bond cleavage in SiF₄* forming SiF₃* + F* on Si-terminated tetragonal WSi₂(112) after preadsorption of 9.6 F atoms nm⁻², periodic surface cell of 1.24 square nanometres; rev-vdW-DF2 (remark: the surface itself rearranges; may include a further rebuilding of the surface); F–Si distance in the transition state, breaking bond: 1.98 Å; ν_imag of the transition state (magnitude, slab frozen): 108 cm⁻¹; net Bader charge of the adsorbate at the transition state: -0.53 e; zero-point energy contribution to the forward activation barrier: -0.03 eV